First-principles data

formula & system & theory & remark & result \\
\hline
ionizing collision of an electron with a free Ge(GeH3)Cl3 molecule producing Ge(GeH3)Cl2 + Cl⁺ + 2e & - & ωB97M-V//ωB97X-D3(BJ) & not checked against measurements & thermochemical threshold energy at 0 K 16.82 eV \\
4H-SiC & Al at the Si position paired with H at an interstitial site, 4H polytype, charge -1, spin 1/2, on the quasi-cubic site of Si, about Cs symmetry, nucleus: Si with 4 C at 1.88 to 1.89 Å, 3.98 Å from the atom with the most spin & r2SCAN on HSE06 geometries & this charge is never the stable one & net spin on the atom (in its Voronoi cell) 0.016 electrons \\
the 180° domain wall on (010) in polar orthorhombic (Pca21) Hf0.5Zr0.5O2 & with the tetragonal pattern reversed and the polar layers shifted by half a cell, cations ordered in planes that alternate along c & r2SCAN & not checked against measurements; the cell's two walls differ & wall energy 322.7 mJ/m²; barrier for the whole wall to move one step (with oxygen staying in its cation tetrahedron) 289.5 mJ/m² \\
unsupported (110) nanosheet comprising 8 cationic layers of orthorhombic Pca21-Hf0.5Zr0.5O2 & polarization along c, alternating Hf/Zr cation planes, biaxially strained by -1.5%, bare surfaces & r2SCAN+rVV10 & not checked against measurements & mean bond length of O bound to 2 cations (at the surface) 2.01 Å; mean Bader charge of O bound to 2 cations (at the surface) -1.26 e; mean bond length of O bound to 3 cations (at the surface) 2.09 Å; mean Bader charge of O bound to 3 cations (at the surface) -1.31 e \\
Co/Si-terminated CoSi(100) slab with Ni substituted for one of its top-layer Si atoms & - & RPBE on rescaled rev-vdW-DF2 geometries & the same calculation in rev-vdW-DF2 missed its lab check on pure metals; magnetic, but relaxed without spin & segregation energy (from the like site 4.4 Å deep, negative if this site is favored) 0.06 eV \\
SiO2 on GaN(1-100) & O atom (bonded to 2 Si at 1.61 Å with an angle of 119°; 1.6 Å into the amorphous SiO2 from the interface) in a stack & PBEsol ΔSCF on HSE06 geometries & atoms' shifts narrowly missed their lab check; one small model of the interface & core-level O 1s binding-energy shift (relative to the mean line inside the amorphous SiO2) -0.13 eV; initial-state part of the O 1s shift (relative to the mean line inside the amorphous SiO2) 0.28 eV; final-state (screening) part of the O 1s shift (relative to the mean line inside the amorphous SiO2) -0.41 eV \\
an isolated pair of neutral Mn and Xe atoms & lowest electronic state found, relative to the separate atoms & scalar-relativistic MP2 & not checked against measurements & interaction energy (1 Å apart) 171.3 eV; interaction energy (1.1 Å apart) 111.6 eV; interaction energy (1.2 Å apart) 75.69 eV; interaction energy (1.3 Å apart) 51.13 eV; interaction energy (1.4 Å apart) 34.65 eV; interaction energy (1.5 Å apart) 23.63 eV \\
gaseous GeF2(OH)⁺ & singlet, cation of: difluoro(hydroxo)germanium & ωB97X-D3(BJ) & - & Hirshfeld charge on the Ge atom 1.10 e; Hirshfeld charge on each F atom -0.08 e; Hirshfeld charge on the hydroxo ligand 0.08 e \\
pseudomorphic tungsten on rhodium (100) & - & r2SCAN+rVV10 & - & biaxial misfit strain (positive if stretched) (against its own bcc (100)) -15.3 %; biaxial misfit strain (positive if stretched) (against fcc (100) at the same volume per atom) -4.9 % \\
Ge(100) (2×1) reconstructed surface with every dimer atom capped by one H & SiH3Cl adsorbed, supercell area of 1.28 nm² & transition-state theory on ωB97M-V//r2SCAN+rVV10 & not checked against measurements & log10 of the rate constant of molecular desorption in s⁻¹ (150 °C) 12.3; log10 of the rate constant of molecular desorption in s⁻¹ (250 °C) 12.9 \\
amorphous oxide with a metal composition of In:Ga:Zn = 10:1:1 & Zn atom (bonded to 4 O at 1.91 to 2.04 Å), undefected host, quenched structure no. 4 & LAK on r2SCAN geometries & such values missed their lab check; a learned potential made the glass; the sign means little, as η is near 1 & quadrupole coupling C_Q of ⁶⁷Zn -17.0 MHz \\
the gas-phase dissociative electron attachment e⁻ + ZrCl3(OSiMe3) → ZrCl2(OSiMe3) + Cl⁻ & - & PBE0-D3(BJ)//ωB97X-D3(BJ) & not checked against measurements & thermochemical threshold energy at 0 K 1.48 eV \\
amorphous oxide with a metal composition of In:Ga:Zn = 2:1:1 & In atom (bonded to 5 O; 3.24 Å from the defect) at an O vacancy (charge 0; the missing O was bonded to 1 In and 2 Ga; nearest metals Ga at 1.6 Å, Ga at 1.6 Å, In at 2.1 Å, Zn at 3.2 Å and In at 3.2 Å) & r2SCAN & such values missed their lab check, which had only other elements; a learned potential made the glass & quadrupole coupling C_Q of ¹¹⁵In 202 MHz; field-gradient asymmetry η 0.67 \\
amorphous In-Ga-Zn oxide (In:Ga:Zn = 2:1:3) & O atom (bonded to 1 In and 3 Zn; 3.59 Å from the defect) at an O vacancy (charge 0; the missing O was bonded to 2 In, 1 Ga and 1 Zn; nearest metals In at 1.9 Å, In at 2.2 Å, Ga at 2.4 Å, Zn at 3.0 Å and Zn at 3.4 Å) & r2SCAN & not checked against measurements; a learned potential made the glass; includes a lasting rearrangement of the glass; with the core hole its sign may differ & initial-state O 1s binding-energy shift (relative to its element's mean in the defect-free film) 0.51 eV; initial-state O 1s binding-energy shift (relative to the same atom without the defect) 0.02 eV \\
aminated monoclinic HfO2(001) surface with 3.8 NH2 and 3.8 OH groups per nm² (all in bridging sites) & butanethiol adsorbed, supercell area of 1.06 nm² & r2SCAN+rVV10 & the slab has a lower form & shortest distance from the molecule's S to the surface's Hf 2.99 Å; shortest distance from the molecule's S to the surface's H 2.44 Å; net Bader charge of the adsorbed molecule 0.04 e \\
one Cu atom on a defect-free, freestanding hexagonal SiO2 bilayer & - & rev-vdW-DF2 on r2SCAN+rVV10 geometries & the same calculation in r2SCAN+rVV10 missed its lab check & binding energy (at its deepest site, against the free atom, positive if bound) 0.20 eV; energy relative to the free atom (at the transition state for passing through) 0.15 eV \\